crystal & system & theory & remark & energy change on moving the solute from a substitutional site in bulk Rh to the segregation site [eV] \\
\hline
Sn at the Σ7 symmetric tilt GB with (321) boundary plane and [$\bar{1}$11] rotation axis in fcc Rh & Rh substitutional site, 0.5 Å off the boundary plane, 1 solute/0.81 nm² & r²SCAN & this method missed its lab check & -0.18 \\